the gas-phase dissociative ionization e⁻ + IrCp(NCMe) → IrCp⁺ + MeCN + 2 e⁻ (NCMe: acetonitrile) was studied in PBE0-D3(BJ)//ωB97X-D3(BJ) (remark: not checked against measurements), where its 0 K thermochemical limit for the reaction equals 8.35 eV. tetragonal (P42/nmc) Hf0.75Zr0.25O2 with Al on 12.5% of the cation sites and compensating vacancies on 3.12% of the O sites (stress-free, one quasi-random Hf21Zr7Al4O62 cell) was studied in HSE06 (remark: not checked against measurements; the tetragonal cell is distorted, and is tetragonal only on average), where its orientationally averaged ε<sub>∞</sub> equals 4.27. Within transition-state theory with Eckart tunneling on PBE0-D3(BJ)//ωB97X-D3(BJ), the gas-phase oxidative addition Rh(C2H4)(acac) + SiH2Cl2 → Rh(SiH2Cl)(C2H4)(acac)Cl (acac: acetylacetonate) (remark: the same calculation in ωB97M-V missed its lab check on rates; in ωB97M-V at 300 °C it's limited by collisions, so only an upper bound; overstated, as the saddle lies below the reactants; may be far slower at low pressure) is found to have a base-10 logarithm of the limiting high-pressure rate constant k<sub>∞</sub> in cm³ molecule⁻¹ s⁻¹ at 100 °C of -9.6, a base-10 logarithm of the limiting high-pressure rate constant k<sub>∞</sub> in cm³ molecule⁻¹ s⁻¹ at 200 °C of -9.5, a base-10 logarithm of the limiting high-pressure rate constant k<sub>∞</sub> in cm³ molecule⁻¹ s⁻¹ at 300 °C of -9.5 and a base-10 logarithm of the limiting high-pressure rate constant k<sub>∞</sub> in cm³ molecule⁻¹ s⁻¹ at 400 °C of -9.6. a vacancy of O at the 180° domain wall on (21-30) in wurtzite ZnO (an IDB* with a kink every 2½ cells, whose step moves those kinks, charge 0, one defect per 89 Å² of wall) was studied in r2SCAN+rVV10 (remark: not checked against measurements), where its migration barrier for the domain-wall step through the defect, easier direction equals 0.318 eV, its barrier to the wall stepping through the defect in the less favorable direction equals 0.318 eV, its maximum cumulative energy rise as the domain wall passes the defect, easier direction equals 0.594 eV, its overall activation energy for the domain wall to cross the defect, harder direction equals 0.594 eV and its pristine-wall migration barrier for the same area of wall equals 0.491 eV. Within ωB97M-V//ωB97X-D3(BJ), the gas-phase dissociative electron attachment e⁻ + AsMe3 → AsMe2⁻ + CH3 (remark: not checked against measurements) is found to have a 0 K thermochemical limit for the reaction of 2.10 eV. A Re<sub>i</sub> center in diamond cubic silicon (charge 0, spin 1/2, about D2 symmetry, nucleus: Re with 10 Si at 2.45 to 2.73 Å, part of the defect and with the most spin) was studied in PBEsol on HSE06 geometries (remark: transition-metal guests' couplings missed their lab check; not a gapped ground state in this method; sensitive to the k-mesh; the orbital term is left out, and may be large), where its isotropic ¹⁸⁷Re hyperfine coupling a equals -71.1 MHz and its axial ¹⁸⁷Re hyperfine coupling b (A∥ = a + 2b) equals -21.6 MHz. the aqueous equilibrium [Sr(H2O)9]²⁺ + F⁻ ⇌ [SrF(H2O)7]⁺ + 2 H2O was studied in r2SCAN-D4/SMD//B3LYP-D4 with 12 explicit outer waters (remark: the same calculation in ωB97M-V/SMD missed its lab check; the method's mean absolute error on like measurements is 1.9 log units), where its binding constant expressed as log10 K at 25 °C equals 3.9. the decomposition of chemisorbed or physisorbed HfNCl<sub>2</sub> to surface-bound HfNCl and Cl on Hf/N-terminated HfN(100) was studied in r2SCAN+rVV10//rev-vdW-DF2 (remark: the same calculation in rev-vdW-DF2 missed its lab check; the program warned about an electronic state), where its activation energy (E<sub>a</sub>) relative to the adsorbed reactant state equals 0.95 eV. Within RPBE//rev-vdW-DF2, atomic Cl adsorbed on Si-terminated C49-TiSi2(021) (axes a < c < b) (remark: the same calculation in rev-vdW-DF2 missed its lab check) is found to have an adsorption energy (negative values indicate binding) of -3.24 eV and an E<sub>form</sub> using HCl gas and H<sub>2</sub> gas as references of -1.04 eV. a polar o-phase (Pca21) HfO<sub>2</sub> (011) film with 8 layers of metal ions and vacuum on both sides (clean slab at -3% equibiaxial strain, polar axis along [001]) was studied in r2SCAN+rVV10 (remark: not checked against measurements), where its tension-positive in-plane stress of the strain-matched bulk in the direction of the 5.07 Å cell edge equals -14.53 GPa, its in-plane stress σ orthogonal to the 5.07 Å cell vector (bulk reference at the same strain, + tensile, − compressive) equals -12.15 GPa and its abs(σ<sub>xy</sub>) of the bulk at equal strain (x ∥ 5.07 Å cell edge, xy = film plane) equals 0.01 GPa. Within r2SCAN, a Cu<sub>Zr</sub> center in HZO (No. 4) (ordered phase of the alloy) is found to have a d<sub>min</sub>(Cu–O), q = -1 of 1.97 angstrom, a Δr(Cu) from the lattice site, q = -1 of 0.30 angstrom, a d<sub>min</sub>(Cu–O), q = -3 of 1.90 angstrom and a Δr(Cu) from the lattice site, q = -3 of 0.96 angstrom. The Al<sub>Si</sub>-As<sub>Si</sub> complex in alpha-quartz silica (charge +1, spin 1/2, about C1 symmetry, nucleus: Al with 4 O at 1.68 to 1.81 Å, part of the defect, 1.81 Å from the atom with the most spin) was studied in DD-PBE0 on HSE06 geometries (remark: HSE06, which gave the structure, may spread the hole too far), where its Voronoi spin population of the atom equals -0.010 electrons.